First-principles data

## cubic Y2O3 (space group Ia-3), Ni on Y's site, charge +1, on the Y site with 6 O at 2.28 Å, atom: Y with 6 O at 2.22 to 2.33 Å, 4.0 Å from the defect
DFT (r2SCAN) results
ground-state Bader charge of Y: 2.20 e
Y Bader charge variation ΔQ with respect to the perfect lattice: 0.00 e